the aqueous cleavage of the Ge-Ge bond of GeH(GeH3)2-GeH3 (a cluster model of germanium) by HF2⁻ with NH4⁺, 3 further explicit waters, etchant at 1 mol/L, its parts already together, direct path with no adduct | PBE0-D3(BJ)/SMD//B3LYP-D4 (remark: this method missed its lab check; the vibrations don't confirm a saddle) | Gibbs free energy of the second transition state (H transfer) relative to the separated reactants at 25 °C 161.2 kJ/mol
reaction Si2Cl6* → 2 SiCl3* on Co/Si-terminated CoSi(100) precovered with 0.6 iPr-dad per nm², 1.56 nm² cell, iPr-dad: 1,4-diisopropyl-1,4-diazabutadiene | rev-vdW-DF2 (remark: this method missed its lab check on clean surfaces' barriers; an adsorbed state may be short-lived; the saddle is mainly another motion than the bond's breaking; further bonds break past the saddle) | E_TS − E_IS, with the adsorbed reactant as initial state 0.17 eV
first transition state in the aqueous oxidation of the Si-H bond of SiH(SiH3)(OH)-H (a cluster model of silicon) by HO2⁻, 3 further explicit waters, etchant at 1 mol/L, multistep oxidation; at this point: Si-O forms | ωB97M-V/SMD//B3LYP-D4 | Si-H WBO (bond to leaving group) 0.88 | IAO net charge q(Si) of the central atom 0.86 e | intrinsic atomic orbital (IAO) charge of the departing hydrogen -0.19 e | bond order (Wiberg) of the nascent Si–O bond 0.18
HF2⁻ attack, with NH4⁺, on the Si-Si bond of Si(OH)-Si in water, at a corner site of a ten-atom Si cluster capped with H that models a Si(111) surface, 3 further explicit waters, etchant at 1 mol/L, its parts already together, associative path | r2SCAN-D4/SMD//B3LYP-D4 (remark: this method missed its lab check) | overall free-energy barrier ΔG‡ (25 °C, largest climb from the reactants or any earlier minimum) 72.3 kJ/mol | log₁₀(k_TST/s⁻¹) per bond (25 °C, [preassociated etchant] = 1 M) 0.1
VSi2 in P6222, S trapped at a vacancy of V, S next to 6 Si and 1 V | r²SCAN | nearest S–Si separation 2.15 angstrom | nearest S–V separation 2.45 angstrom | off-center displacement of S from the vacancy at the nearest ideal V site 0.83 angstrom
diffusion of the Al self-interstitial along the coincidence interface of RuAl(110) with Ti-terminated TiN(111), matched at 13:21 surface cells, rotated by 11.3°, TiN strained by 1.7% and -1.2% | r²SCAN (remark: this method missed its lab check; an idealized interface; the defect's lowest form includes an antisite, and might come apart; may depend on the cell's width; a path might leave an antisite behind) | migration barrier in the easiest direction minus the bulk's, plus the segregation energy -0.75 eV
hexagonal cobalt in P6_3/mmc, hexagonal, free-standing (0001) nanofilm (thickness 1.19 nm), 6 atomic layers, with 9.6 Cl atoms/nm² adsorbed in an ordered layer on the top face | RPBE on rescaled PBEsol geometries | maximum magnetic moment per atomic site 1.76 μB | algebraically smallest magnetic moment on any atom (largest moment defined as positive) 0.06 μB | sum of local magnetic moments per 13-atom cell 20.35 μB
amorphous In2O3 (a-In2O3), In atom (with a share of the trapped electrons; neighbours O at 2.08, 2.09, 2.15 and 2.47 Å; nearest metal In at 2.82 Å; 4.18 Å from the defect) at interstitial H (charge -1; as a hydroxyl; nearest metals In at 2.5 Å, In at 2.6 Å, In at 2.8 Å, In at 2.9 Å and In at 3.3 Å) | HSE06 on r2SCAN geometries (remark: such values missed their lab check, which had only other elements; a learned potential made the glass; it may ionize in a larger cell; metals trap two of the electrons, and in HSE06 such forms are almost never as stable as charge +1; the sign means little, as η is near 1) | QCC C_Q for In-115 187 MHz | η (EFG) 0.84
C_i near SiO2 on polar-face 4H-SiC (model 3), 0.6 Å into the amorphous SiO2 from interface 2, the C face, (000-1), of 4H-SiC against SiO2, bonded to 1 C + 1 O at charge +2, bonded to 1 C + 1 H + 1 O + 1 Si at charge -2 | HSE (remark: one site in one model; a metastable level; includes a wider rearrangement of the stack; this method missed its lab check) | defect level (+2/+1) above E_V of 4H-SiC 0.97 eV | thermodynamic charge-transition level ε(+2/+1) below the conduction-band minimum of 4H-SiC 2.16 eV | (+2/+1) charge transition level above the a-SiO2 VBM 3.59 eV | E_c − E(+2/+1), amorphous SiO2 3.88 eV | defect level (+1/0) above E_V of 4H-SiC 0.32 eV | thermodynamic charge-transition level ε(+1/0) below the conduction-band minimum of 4H-SiC 2.82 eV
zinc-blende InP in F-43m, Mg on In's site next to P on In's site, charge 0, C1 symmetry, atom: the defect's Mg, with 4 P as neighbours | r²SCAN (remark: further local modes may be missing) | largest wavenumber from the one-atom partial Hessian (rest of the lattice frozen) 286 cm^-1 | ν̃_E (intermediate-stiffness axis, all other atoms fixed) 267 cm^-1 | Einstein-oscillator wavenumber ν̃_E for one atom vibrating along its axis of smallest force constant in an otherwise rigid lattice 240 cm^-1
Ru(cymene) adsorbed on Ru(10-15) precovered with 8.9 O per nm², 1.69 nm² cell, cymene: p-cymene | rev-vdW-DF2 (remark: this method missed its lab check on clean surfaces; the layer has a lower arrangement that the search missed; the search may have missed a lower arrangement of the layer) | ΔE_f (vs. Ru(s), CH4(g), H2(g)) 6.07 eV
clean (111)-oriented Cu2O surface, Si atom (in Cl4Si2; bonded to 2 Cl and Si, and to O of the surface; one of 2 alike) of reacted Si2Cl6 (split into Cl4Si2 (on Cu and O) and 2 × Cl (on Cu)), coverage 0.81 per nm² | r2SCAN+rVV10 (remark: another termination may be more stable; the surface is metastable, as it has a lower form; other products may be lower) | shortest Si–Cl bond length 2.03 angstrom | length of the longest silicon–chlorine bond 2.14 angstrom | length of the Si–Si bond 2.33 angstrom | bond length between adsorbate Si and surface O 1.61 angstrom | z coordinate relative to the highest non-hydrogen atom of the slab without adsorbate 1.7 angstrom
gas-phase ligand exchange between SiH3N(CH3)2 and SiCl(CH3)3 to form SiH2ClN(CH3)2 and SiH(CH3)3 | transition-state theory with Eckart tunneling on r2SCAN-D4//ωB97X-D3(BJ) (remark: not checked against measurements) | log10(k_∞/cm³ molecule⁻¹ s⁻¹) at 100 °C -36.7 | log10(k_∞/cm³ molecule⁻¹ s⁻¹) at 200 °C -32.2 | log10(k_∞/cm³ molecule⁻¹ s⁻¹) at 300 °C -29.2 | log10(k_∞/cm³ molecule⁻¹ s⁻¹) at 400 °C -27.1
Ni(C2H5)Cl(ads) → Ni(C2H4)Cl(ads) + H(ads) on the Ni(111) surface | harmonic transition-state theory on RPBE//rev-vdW-DF2 | log10 of the forward rate constant in s⁻¹ at 200 °C 5.2 | log10 of the forward rate constant in s⁻¹ at 300 °C 6.4 | log10 of the forward rate constant in s⁻¹ at 400 °C 7.3 | base-10 logarithm of the per-site reverse rate constant in s⁻¹ at 300 °C and unit coverages 3.4
O interstitial in amorphous Ga-Zn-O (Ga:Zn = 5:1), at a site where it rests at charge 0 as a peroxide ion, with O bonded to Ga at 1.90 Å, Ga at 2.23 Å, Zn at 2.36 Å, and O bonded to Ga at 1.96 Å, Ga at 2.08 Å, Fermi level at the conduction band minimum, against ½O2 | r²SCAN (remark: a learned potential made the glass; not checked against measurements, and a related check on crystals missed; one site in one model; a lower form exists) | formation energy in charge state -2 -2.08 eV
β-Si3N4(0001) with surface group densities of 6.0 nm⁻² for NH2 and 6.0 nm⁻² for NH, etch step (*N)2(*NH)ZrF + HCl(g) → (*N)2ZrClF···*NH2 (HCl adding across the Zr-N back bond (to *NH); Zr in place of the reacting Si atom; the site also has a dative bond to *NH), 1.50 nm² cell | r2SCAN+rVV10 | vacuum-referenced highest occupied eigenvalue of the slab prior to the step -4.56 eV | energy of the lowest unoccupied state of the initial slab, referenced to vacuum -0.73 eV | highest occupied energy level of the slab relative to vacuum after the reaction step and removal of any gaseous product -5.05 eV | E_LUMO of the reacted slab (E_vac = 0, any gas product removed) -1.54 eV